O-site Cl dopant in a-InGaZnO$_{4}$ (3 K/ps quench), O site with d(O–Zn) = 1.98 Å and d(O–In) = 2.15, 2.17, 2.19 Å in the defect-free cell; DD-PBE0 (remark: a learned potential made the glass; not checked against measurements; one site in one model; includes a lasting rearrangement of the glass); transition level below conduction band (+1/-1) -0.58 eV